Task: estimate the B3LYP-D4/C-PCM with no outer waters result for aqueous [WO(OH)2(H2O)3]⁺ (distorted octahedral, doublet).
Answer: W–O(oxo) bond distance 1.718 Å, length of the W–O(H) bond 1.936 Å, shortest W–O(water) distance 2.166 Å and longest W–O(aqua) distance 2.281 Å

Task: estimate the r2SCAN-D4/SMD//B3LYP-D4 result for Ge–O bond cleavage in Ge(OH)3-OSi(OH)3, a cluster model of oxidized SiGe, via acidic hydrolysis with H3O⁺ in aqueous solution (3 further explicit waters, etchant at 1 mol/L, associative path) (remark: this method missed its lab check; in ωB97M-V/SMD it lies below a neighboring minimum, so is no barrier from that side; probably too high, as the hydronium must stay beside the bond).
Answer: G(TS1) − G(separated reactants) for Ge–O formation at 25 °C 37.5 kJ/mol, G_rel of the 2nd TS (H transfer, 25 °C, reference: reactants at infinite separation) 53.2 kJ/mol and Gibbs energy ΔG at 25 °C of transition state 3 (germanium–oxygen bond cleavage accompanied by hydrogen transfer) referenced to infinitely separated reactants 54.4 kJ/mol

Q: What does RPBE give for migration of the B interstitial in rock-salt titanium nitride (path: the lowest for long-range travel) (remark: not checked against measurements)?
A: The migration barrier is 1.06 eV.

Q: What does r2SCAN give for rhombohedral InGaZnO4 (R3m) with Sn substituting for 11.1% of the Zn (1.4×10²¹ dopants per cm³) (crystal with Ga and Zn in separate layers, periodic array of neutral dopants, at the undoped r2SCAN lattice, site symmetry m) (remark: not checked against measurements; the cell's shape limits the site symmetry)?
A: The mean nearest-neighbour distance of tin is 2.107 Å, the minimum nearest-neighbour distance of Sn is 2.100 Å, the max. Sn NN distance is 2.112 Å, the distance of Sn from the ideal lattice position is 0.01 Å and the avg. NN bond length of the replaced host atom (undoped) is 1.987 Å.

Q: What does PBEsol + defect scattering theory give for an Ag dopant on a Ni site in nickel monosilicide (NiSi) (Pnma, No. 62) (remark: not checked against measurements)?
A: The average residual resistivity per at.% over crystal directions, dilute limit is 1.59 μΩ cm per at.%.

Q: What does r2SCAN give for SiGe (F-43m) with Al on 1.56% of the Ge sites (3.7×10²⁰ cm⁻³) (ordered alloy, periodic array of neutral dopants, at the undoped r2SCAN lattice, no spin-orbit coupling) (remark: the same calculation in HSE06 missed its lab check)?
A: The calculated Eg(doped) − Eg(undoped), taken between host-like band edges is -0.035 eV.

Task: estimate the B3LYP-D4/C-PCM with no outer waters result for [Cr(SO4)(H2O)5]⁺(aq) (octahedral, quartet, ligand bound by 1 sulfuryl O; ligand, in any protonation state: sulfate).
Answer: bond length r(O-H) at the H bearing the most positive charge 0.974 Å, zero-point energy 380.9 kJ/mol and Cr coordination number 6

Task: estimate the PBEsol result for the band of the twist of SiH2 bonded to two Si (one mode per cell) at the reacting site before the step H* + H* → H2(g) (with both atoms from the first of two neighbouring top atoms that aren't dimerised (SiH-H and GeH-H); each site atom also has an outer H) on (2×1) phase of H-covered Si(001) (2.4 nm² cell) (remark: not checked against measurements; rough, from few k-points).
Answer: absolute IR intensity A per cell (E ∥ surface, both directions summed) 13 km/mol

Task: estimate the transition-state theory on HSE06-D3(BJ)//r2SCAN+rVV10 result for tricarbonyl(trimethylenemethane)ruthenium adsorbed on a full inhibitor layer of acetic acid (bound by AcOH + OH* → C2H3O2* + H2O; 5.6 per nm²), less one molecule per cell, on Cu2O(100) with 5.6 bridging OH per nm² (a model of copper's native oxide) (1.43 nm² cell) (remark: not checked against measurements; with estimated vibrations).
Answer: Arrhenius activation energy of molecular desorption at 250 °C 0.60 eV, log10 of the molecular desorption rate constant in s⁻¹ at 150 °C 10.4, log10 of the molecular desorption rate constant in s⁻¹ at 250 °C 11.8 and log10 of the molecular desorption rate constant in s⁻¹ at 350 °C 12.7

Task: estimate the r2SCAN result for an O atom (bonded to 2 Ga and 1 Zn; 3.94 Å from the defect) at an O vacancy holding two H (charge +2; as one H on metal and a hydroxyl; the missing O was bonded to 2 In and 2 Zn; nearest metals Zn at 1.9 Å, Zn at 2.0 Å, In at 2.3 Å, In at 2.7 Å and Ga at 3.5 Å) in low-density amorphous structure of InGaZnO4 at 5.24 grams per cubic centimetre (remark: such values missed their lab check; a learned potential made the glass).
Answer: ¹⁷O quadrupolar coupling constant C_Q 5.75 MHz and η (EFG) 0.26

Task: estimate the ωB97M-V//ωB97X-D3(BJ) result for the gas-phase dissociation c-C4H2F4⁺ (rearranged) → C4H2F3 (SMILES F[C]1C=CC1(F)F) + F⁺ (parent molecule: 3,3,4,4-tetrafluorocyclobutene) (remark: not checked against measurements).
Answer: ΔE_diss(0 K) 11.94 eV

Task: estimate the r2SCAN on HSE06 geometries result for an As dopant on an O site in m-hafnia (charge +2, spin 1/2, on the O site with 3 Hf at a mean 2.08 Å, about C1 symmetry, nucleus: O with 4 Hf at 2.05 to 2.29 Å, 2.54 Å from the atom with the most spin) (remark: this charge is never the stable one; in a test radical the isotropic part was over 25% off the all-electron value).
Answer: ¹⁷O hyperfine coupling (Axx + Ayy + Azz)/3 -16.6 MHz and anisotropic ¹⁷O hyperfine coupling constant b (A∥ = a + 2b) -4.44 MHz